Computed values

[r2SCAN] Ba2Ga3Si (P6/mmm, no. 191), -3% (11-20) biaxial strain: lowest q = 0 optical phonon frequency ν_opt (minus sign if imaginary) = 63.76 cm⁻¹
[PBEsol] AlAg2InO4 (P-3m1, no. 164): K0 = 141 GPa
[MACE-MPA-0 (machine-learned potential)] Pd5Sn (R32): elastic constant C44 = 30.35 GPa, ν (Hill average) = 0.385, longitudinal acoustic velocity (polycrystalline average) = 4.211 km/s, polycrystalline transverse sound velocity = 1.824 km/s, Debye temperature from elastic constants = 242.4 K
[LDA] ScZrGe4 (F-43m, no. 216): formation enthalpy = -0.15 eV/atom